First-principles data

gas-phase dissociation SnH(OMe)3 → Sn(OMe)3 + H
functional: r2SCAN-D4//ωB97X-D3(BJ)
remark: not checked against measurements
BDE(0 K): 2.74 eV

vacant O site near the interface of (001)-oriented monoclinic HfO₂ on amorphous SiO₂, within a-SiO₂, 6.2 Å beyond interface 1, first shell of 2 Si
functional: DFT-HSE06
remark: one site in one model; a metastable level; this method missed its lab check
(+1/0) charge transition level above the VBM of monoclinic HfO₂: 1.14 eV
(+1/0) charge transition level below the CBM of monoclinic HfO₂: 4.54 eV
(+1/0) charge transition level above the VBM of amorphous SiO₂: 1.70 eV
trap level (+1/0) below E_C of a-SiO₂: 5.78 eV